DFT results

r2SCAN+rVV10 gives ZnC$_{6}$O$_{3}$NH$_{14}$Cl in P$\bar{1}$ a depth of the self-trapped hole's level of 2.10 eV and a hole self-trapping energy of 0.953 eV.
r²SCAN gives spinel Na$_{2}$WO$_{4}$ a depth of the self-trapped hole's level of 1.45 eV and a hole self-trapping energy of 0.574 eV.
r²SCAN predicts that Na$_{2}$GeS$_{3}$ in P2$_{1}$/c has a depth of the self-trapped hole's level of 0.92 eV and a hole self-trapping energy of 0.25 eV.
r2SCAN+rVV10 predicts that PN$_{5}$S$_{3}$F$_{2}$ in R3m has a depth of the self-trapped hole's level of 1.06 eV and a hole self-trapping energy of 0.361 eV.
r²SCAN gives calcium-ferrite-type CaGa$_{2}$O$_{4}$ a depth of the self-trapped hole's level of 1.96 eV and a hole self-trapping energy of 0.73 eV.
r²SCAN predicts that Bi3In5Se12 in Ia-3d has a depth of the self-trapped hole's level of 0.73 eV and a hole self-trapping energy of 0.505 eV.
r²SCAN predicts that the barium yttrium fluoride Ba$_{3}$Y$_{2}$F$_{12}$ in P4/mbm has a depth of the self-trapped hole's level of 4.69 eV and a hole self-trapping energy of 1.872 eV.
r²SCAN gives scheelite-type KTcO4 in I41/a a depth of the self-trapped hole's level of 2.11 eV and a hole self-trapping energy of 0.717 eV.
r²SCAN predicts that InPO$_{4}$ in Pnma has a depth of the self-trapped hole's level of 2.21 eV and a hole self-trapping energy of 0.848 eV.
r²SCAN predicts that LaB3O6 in C2/c has a depth of the self-trapped hole's level of 1.94 eV, a hole self-trapping energy of 0.64 eV and a depth of the level of a hole self-trapped on O of 1.94 eV.
r²SCAN gives 6H-Ba$_{4}$Ta$_{2}$O$_{9}$ in P6$_{3}$/m a depth of the self-trapped hole's level of 2.38 eV, a hole self-trapping energy of 0.88 eV and a depth of the level of a hole self-trapped on O of 2.38 eV.
r²SCAN predicts that the lithium bismuth oxide LiBiO$_{3}$ in Pccn has a depth of the self-trapped hole's level of 1.08 eV and a hole self-trapping energy of 0.374 eV.
r²SCAN gives Na$_{2}$Sb$_{4}$O$_{11}$ in R$\bar{3}$c a depth of the self-trapped hole's level of 1.90 eV, a hole self-trapping energy of 0.74 eV and a depth of the level of a hole self-trapped on O of 1.90 eV.
r²SCAN gives perovskite CaSnO$_{3}$ a depth of the self-trapped hole's level of 1.68 eV and a hole self-trapping energy of 0.582 eV.
r2SCAN+rVV10 predicts that P4N3Cl11 in R3 has a depth of the self-trapped hole's level of 2.28 eV and a hole self-trapping energy of 0.722 eV.
r2SCAN+rVV10 predicts that NOClF4 in I4cm has a depth of the self-trapped hole's level of 2.78 eV and a hole self-trapping energy of 1.329 eV.
r2SCAN+rVV10 predicts that K$_{2}$C$_{2}$O$_{4}$ in Pbam has a depth of the self-trapped hole's level of 3.19 eV and a hole self-trapping energy of 1.20 eV.
r²SCAN gives corundum-type Mg4Ta2O9 in P-3c1 a depth of the self-trapped hole's level of 2.25 eV and a hole self-trapping energy of 0.86 eV.
r²SCAN gives the scandium titanium oxide Sc$_{4}$Ti$_{3}$O$_{12}$ in P$\bar{1}$ a depth of the self-trapped hole's level of 1.22 eV, a hole self-trapping energy of 0.37 eV and a depth of the level of a hole self-trapped on O of 1.22 eV.
r²SCAN gives the holmium aluminum oxide HoAlO$_{3}$ in Pnma a depth of the self-trapped hole's level of 1.45 eV and a hole self-trapping energy of 0.464 eV.
r2SCAN+rVV10 gives zinc-blende MgSe a depth of the self-trapped hole's level of 0.68 eV and a hole self-trapping energy of 0.11 eV.
r²SCAN predicts that K$_{3}$SbSe$_{4}$ in R3c has a depth of the self-trapped hole's level of 0.85 eV and a hole self-trapping energy of 0.16 eV.
r²SCAN gives double perovskite Cs$_{2}$NaInF$_{6}$ a depth of the self-trapped hole's level of 4.27 eV and a hole self-trapping energy of 1.536 eV.
r²SCAN gives the calcium magnesium fluoride CaMgF$_{4}$ in C2/c a depth of the self-trapped hole's level of 4.83 eV and a hole self-trapping energy of 1.867 eV.
r²SCAN predicts that the copper tungsten oxide Cu$_{2}$WO$_{4}$ in P$\bar{1}$ has a depth of the self-trapped hole's level of 0.34 eV and a hole self-trapping energy of 0.149 eV.
r²SCAN gives the barium calcium gallium oxide BaCaGa$_{4}$O$_{8}$ in Imm2 a depth of the self-trapped hole's level of 2.68 eV and a hole self-trapping energy of 1.004 eV.
r2SCAN+rVV10 predicts that Ba2WO3F4 in Cc has a depth of the self-trapped hole's level of 3.64 eV and a hole self-trapping energy of 1.42 eV.
r²SCAN predicts that tetragonal DyNbO$_{4}$ has a depth of the self-trapped hole's level of 1.47 eV and a hole self-trapping energy of 0.40 eV.
r²SCAN gives DyPaO4 in P4/mmm a depth of the self-trapped hole's level of 0.86 eV and a hole self-trapping energy of 0.006 eV.
r2SCAN+rVV10 gives SiP$_{2}$O$_{7}$ in P6$_{3}$/m a depth of the self-trapped hole's level of 2.36 eV and a hole self-trapping energy of 0.846 eV.
r²SCAN predicts that Sn2SiO6 in C2/c has a depth of the self-trapped hole's level of 2.16 eV and a hole self-trapping energy of 0.911 eV.
r²SCAN predicts that WTe3O12 in P-1 has a depth of the self-trapped hole's level of 1.68 eV and a hole self-trapping energy of 0.56 eV.